Simulation summary

[r2SCAN] BaCu2P4 (Fddd): rigidity modulus = 46 GPa, E = 115 GPa